r2SCAN+rVV10 gives a free-standing ZrO2 slab (parent phase: polar orthorhombic Pca21, orientation: (111), cation layers: 5) (c-axis polarization, 46 Å² cell, 3 H2O added to each surface, 1 H⁺ relocated from the positively poled to the negatively poled surface) (remark: not checked against measurements) a mid-film polar off-centering as a proportion of bulk, measured along the bulk off-centering direction of 107 %, a magnitude of the lateral cation–anion polar displacement at the film's mid-thickness of 0.249 Å and a polar shift of the cation sublattice against the anion sublattice at the slab center, toward the positive face of 0.183 Å. r2SCAN+rVV10 predicts that a free-standing HfO2 slab (parent phase: polar orthorhombic Pca21, orientation: (001), cation layers: 6) (polar axis c, in-plane lattice relaxed, with areas as cut, with 1 × (OH⁻ added on the positive face and H⁺ added on the negative face) per 26 Å² cell) (remark: not checked against measurements) has a mid-film polar off-centering as a proportion of bulk, measured along the bulk off-centering direction of 109 %, a magnitude of the lateral cation–anion polar displacement at the film's mid-thickness of 0.005 Å and a polar shift of the cation sublattice against the anion sublattice at the slab center, toward the positive face of 0.315 Å.